Calculated properties

| Formula | Symmetry | System | Theory | Remark | Indium-115 isotropic HFC constant [MHz] | ¹¹⁵In dipolar hyperfine coupling T (A∥ = A_iso + 2T) [MHz] |
|---|---|---|---|---|---|---|
| bixbyite indium sesquioxide | Ia-3, No. 206 | Si_In-Zn_In, charge +1, spin 1/2, on the In site with 6 O at a mean 2.19 Å and the In site with 6 O at a mean 2.19 Å, about C1 symmetry, nucleus: In with 5 O at 2.09 to 2.19 Å, 4.31 Å from the atom with the most spin | DD-PBE0 on HSE06 geometries | a lower, rearranged state exists; the isotropic part lacks core polarization | -17.3 | 0.32 |